{"compound": "vacuum-separated HfO2 (-101) slab containing 8 cation layers and constructed from the monoclinic structure (space group P21/c)", "system": "after in-plane lattice relaxation, areas referred to the as-cut slab, bare surfaces", "method": "r2SCAN+rVV10", "remark": "not checked against measurements", "mean cation–O bond length for 2-coordinate O at the surface [Å]": 2.00, "average q_Bader of surface O bound to 2 cations [e]": -1.26, "mean cation–O bond length for 3-coordinate O at the surface [Å]": 2.10, "average q_Bader of surface O bound to 3 cations [e]": -1.30}
{"compound": "gas-phase reaction Rh(Me-amd)(CO)2 + NH3 → Rh(NH2)(CO)2 + HMe-amd", "system": "Me-amd: N,N'-dimethylacetamidinato", "method": "PBE0-D3(BJ)", "remark": "not checked against measurements; the saddle lies below the separated products; the reactants first form a complex; the barrier from the reactants' complex may be much higher", "one-step activation enthalpy at 298 K relative to the separated reactants [kJ/mol]": -20.2, "ΔS^‡ of the elementary step at 298 K and 1 bar, vs. separated reactants [J/(mol K)]": -170}
{"compound": "reaction Co(tmeda)Cl* + Al(CH3)3Cl* → Co(tmeda)(CH3)Cl* + Al(CH3)2Cl* on Al/Co-terminated CoAl(110)", "system": "tmeda: tetramethylethylenediamine", "method": "optB88-vdW//rev-vdW-DF2", "remark": "the same calculation in rev-vdW-DF2 missed its lab check; a lower minimum lies just before the saddle; only an estimate, as no saddle converged", "ETS − EIS, with the reactants adsorbed separately as the initial state [eV]": 0.65}
{"compound": "NaGe6As6", "space_group": "C2/m", "system": "r2SCAN structure, axes b < c < a", "method": "r2SCAN + Boltzmann transport with a constant relaxation time", "remark": "this method missed its lab check on Hall coefficients for a constant mean free path; a component's sign depends on the scattering that is assumed; so anisotropic that a polycrystal's value can lie far from the mean", "295 K ordinary Hall coeff. (low field, avg. over directions, − for electrons, + for holes) [×10⁻¹⁰ m³/C]": -8.46}
{"compound": "non-crystalline In-Ga oxide of metal composition In:Ga = 3:1", "system": "O atom (bonded to 4 In; 3.04 Å from the defect) at an O vacancy holding one H (charge -1; as H on metal; the missing O was bonded to 4 In; nearest metals Ga at 1.6 Å, In at 2.2 Å, In at 2.3 Å, In at 2.6 Å and In at 3.7 Å)", "method": "r²SCAN", "remark": "such values missed their lab check; a learned potential made the glass; it may ionize in a larger cell; metals trap two of the electrons, and in HSE06 such forms are almost never as stable as charge +1", "C_Q(¹⁷O) [MHz]": 1.64, "asymmetry ηQ of the quadrupole coupling tensor": 0.48}
{"compound": "a-TiO2 (4.1 OH/nm²)", "system": "reaction [C4H10O3P]H* + HfCl4 → [C4H10O3P]HfCl3* + HCl at a full inhibitor layer of butylphosphonic acid (bound by BuPO3H2 + OH* → PC4H10O3* + H2O; 3.4 per nm²), less one molecule per cell,, 1.46 nm² periodic slab model", "method": "optB88-vdW//r2SCAN+rVV10", "remark": "not checked against measurements; one patch of a glass that a learned potential made; the reference layer relaxed to a lower form; the separated products may be too high", "net reaction energy with reactants and products at infinite separation [eV]": -0.87}
{"compound": "vapor-phase conversion of TiCl4 and SiH2Cl2 into TiHCl3 and SiHCl3 by exchange of ligands", "method": "r2SCAN-D4//ωB97X-D3(BJ)", "remark": "not checked against measurements", "reaction enthalpy ΔHr (298 K) [kJ/mol]": 90.3}
{"compound": "adsorbed H2Se on clean TiN(100)", "system": "0.86 intact molecules per nm²", "method": "RPBE", "remark": "the program warned about an electronic state", "shortest bond from adsorbate Se to surface Ti [Å]": 3.06}
{"compound": "the reaction Ir(C2H4)2Cp(g) + AlI3(g) + 1/2 H2(g) → IrAl(s) + CpH(g) + 2 C2H4(g) + 3/2 I2(g)", "method": "RPBE//rev-vdW-DF2", "remark": "this method missed its lab check, putting depositions too far uphill", "electronic energy change of the reaction, ΔE [eV]": 0.61, "Gibbs reaction energy at 200 °C, all gases at 1 bar each [eV]": -0.83, "Gibbs reaction energy at 300 °C, all gases at 1 bar each [eV]": -1.11, "Gibbs reaction energy at 400 °C, all gases at 1 bar each [eV]": -1.40}
{"compound": "SiF-NH + F⁻ reaction (aq, Si–N cleavage, corner site of the Si4(NH)6 cage model of silicon nitride, other corners bearing H)", "system": "3 added explicit waters, c(etchant) = 1 mol/L, along the associative path", "method": "ωB97M-V/C-PCM//B3LYP-D4", "remark": "this method missed its lab check; the change with temperature is unreliable; ωB97M-V's Si-N barriers are far below those from measured etch rates", "common logarithm of the transition-state theory (TST) rate per bond per second in 1 molar etchant at 80 °C": 1.9}
{"compound": "vapor-phase conversion of Al(C2H5)3 and SiH2Cl2 into Al(C2H5)2Cl and SiH2ClCH2CH3 by exchange of ligands", "method": "PBE0-D3(BJ)//ωB97X-D3(BJ)", "remark": "not checked against measurements", "activation enthalpy ΔH‡ at 298 K for the singlet pathway from isolated reactants [kJ/mol]": 32.3}
{"compound": "wurtzite AlN with B on 4.17% of the cation sites and La on 4.17% of the cation sites", "system": "stress-free, one quasi-random Al44B2La2N48 cell", "method": "PBEsol", "remark": "the same calculation in r2SCAN+rVV10 missed its lab check", "piezoelectric coupling coefficient kt^2 [%]": 7.4}